gas-phase dissociative ionization e⁻ + TiCpMe3 → TiCpMe2⁺ + CH3 + 2 e⁻
functional: PBE0-D3(BJ)//ωB97X-D3(BJ)
remark: not checked against measurements
0 K thermochemical limit for the reaction: 8.91 eV